First-principles data

Crystal & Space group & System & Functional & Result \\
\hline
Al$_2$CuSi$_2$As$_5$ & P1, No. 1 & - & DFT-r2SCAN & E$_f$ -0.30 eV atom⁻¹ \\
HgBiSe & P$\bar{3}$m1, No. 164 & - & HSE06 with spin-orbit coupling & E$_g$ (HSE06+SOC) 0.04 eV; HSE06 topologically non-trivial gap 0.00 eV \\
Sc2AlSi2 & P4/mbm & (100) surface & DFT-PBEsol & specific surface energy 1.54 J/m2 \\
W$_2$Pb$_3$O$_9$ & R$\bar{3}$c, No. 167 & - & r²SCANh & net spin moment 0.00 μB per atom \\
Al$_3$ZrC$_3$ & P6$_3$/mmc, No. 194 & - & DFT-r2SCAN & transparency bandwidth above the lowest plasmon energy 0.31 eV; bandwidth of hyperbolic dispersion 1.25 eV; C* (CIE L*C*h) 9; L* 58; color coordinate a* -6; yellowness (b*) -6 \\
TaBeBO$_5$ & P2$_1$/c, No. 14 & - & harmonic phonons in HSE06 (as a correction to r²SCAN's) & lowest ω$_{opt}$(Γ) from HSE06 (< 0 if imaginary) 95 cm⁻¹; HSE06 hybrid-functional frequency of the top Gamma-point mode excluding the LO shift 1155 cm⁻¹; lowest phonon frequency at cell-doubling wavevectors (HSE06, negative if imaginary) 60 cm⁻¹; HSE06 most negative phonon frequency (0 if no imaginary modes) 0 cm⁻¹; HSE06 phonon cutoff frequency ω$_{max}$ 1229 cm⁻¹; ⟨ω$_{ph}$⟩ (HSE06) 574 cm⁻¹ \\
rutile-type ZrO2 & P42/mnm & - & r²SCAN with the gap of HSE06, with independent particles & maximum refractive index over all polarization directions at a wavelength of 450 nm 2.22 \\
HfZrCu & C2/m & - & DFT-r2SCAN & net spin moment 0.00 μB per atom \\
SrSiB$_2$O$_6$ & R$\bar{3}$, No. 148 & - & DFT-HSE06 & theoretical electronic band gap 7.52 eV \\
IrSiS & P2$_1$/c, No. 14 & - & r²SCAN+rVV10 & mean atomic volume 15.8 A^3/atom \\
VTl$_5$O$_5$ & P1, No. 1 & NM calculation & r²SCAN+rVV10 & density ρ 8.70 g/cm3; cohesive energy per atom 4.19 eV atom⁻¹ \\
AlGaMg$_2$Li$_2$N$_4$ & P2$_1$, No. 4 & - & r²SCAN+rVV10 & shear modulus of elasticity 79 GPa; Young's modulus (Y) 193 GPa \\
Re$_6$CaSi$_4$ & P$\bar{6}$m2, No. 187 & - & DFT-r2SCAN & density ρ 12.94 g/cm3; signed distance to the hull of all other phases (positive above) 187 meV/atom; cohesive energy per atom 6.16 eV atom⁻¹; total DOS at the Fermi energy 0.55 per eV per atom \\
NiCs$_2$O$_2$ & I4/mmm, No. 139 & temperature: 300 & Boltzmann equation in r²SCAN+U & average frequency-normalised phonon broadening at 300 K from r2SCAN+U Boltzmann transport calculations 11.8 % \\
Mg$_{23}$Sr$_6$Na (310) & Fm$\bar{3}$m, No. 225 & - & DFT-r2SCAN & specific surface energy 0.64 J/m2 \\
Ca$_5$Ge$_2$N$_6$ (11$\bar{1}$) & C2/m, No. 12 & - & DFT-r2SCAN & ionisation energy 3.32 eV \\
W$_3$Ta$_2$Si$_{10}$ & I4/mmm, No. 139 & - & Meep, on r²SCAN & wire-grid polarizer extinction ratio at 365 nm 64.2 dB; wire grid polarizer transmission (365 nm) 57 % \\
ordered GeTe$_{0.8}$Se$_{0.2}$ & R3m, No. 160 & - & DFT-HSE06 & theoretical electronic band gap 0.77 eV \\
Hg2TeF5 & Cm & - & a sum over the Fermi surface (r²SCAN on LDA's structure, without spin-orbit coupling) & direction-averaged plasma frequency 2.33 eV; minimum directional plasma frequency 0.08 eV; ω$_p$ (maximum over directions) 3.31 eV; ω$_p$,a 3.29 eV; plasma frequency for light polarized along b 0.08 eV; plasma frequency for light polarized along c 2.41 eV \\
Mn$_2$CdPb$_2$Se$_3$Br$_4$ & C2/m, No. 12 & - & r²SCAN+U+rVV10 & E$_f$ -0.94 eV atom⁻¹ \\
Sn$_{12}$Pt$_4$Ca (110) & Im$\bar{3}$, No. 204 & - & DFT-r2SCAN & specific surface energy 0.83 J/m2 \\
NiZnPr$_2$O$_6$ & P2$_1$/c, No. 14 & - & DFT-r2SCAN & E$_f$ -2.48 eV atom⁻¹ \\
NbGeSb & P4/nmm, No. 129 & - & vdW-DF-cx & mean atomic volume 18.8 A^3/atom \\
cubic perovskite SrGeO$_3$ & - & temperature: 300, bands: hse06, carriers: electrons, doping: 19 & AMSET (r²SCAN's bands fitted to HSE06's, with spin-orbit coupling) & n-type Seebeck coefficient S (10¹⁹ cm⁻³, 300 K, AMSET) -84 uV/K; maximum n-type power factor at 300 K (AMSET) 3.6 μW/(cm K²); AMSET power factor at 300 K and optimal electron doping along the most favourable axis 3.6 μW/(cm K²); AMSET n-type PF_best/PF_worst at 300 K and the optimal doping for the best axis 1.0; zT_max (n-type, 300 K, assumed κ$_{lat}$) 0.10 \\